Simulation summary

According to HSE06 on r2SCAN geometries, an O atom (neighbours Ga at 1.79 Å (which has 4 O), In at 2.09 Å (5 O), In at 2.21 Å (4 O); 2.82 Å from the defect) at an O vacancy (charge 0; the missing O was bonded to 1 In, 1 Ga and 1 Zn; nearest metals In at 1.5 Å, Zn at 1.7 Å, Ga at 2.7 Å, Zn at 2.9 Å and Zn at 3.5 Å) in amorphous InGaZnO4 of low density (4.75 g/cm³) (remark: such values missed their lab check; a learned potential made the glass; includes a lasting rearrangement of the glass) has a quadrupole coupling C_Q of ¹⁷O of 4.78 MHz and a field-gradient asymmetry η of 0.55. According to LAK on r2SCAN geometries, an O atom (bonded to 1 In and 3 Zn at 1.88 to 2.31 Å) in amorphous In-Ga-Zn oxide (In:Ga:Zn = 2:1:3) (defect-free, quenched sample 1) (remark: such values missed their lab check; a learned potential made the glass) has a quadrupole coupling C_Q of ¹⁷O of -3.22 MHz.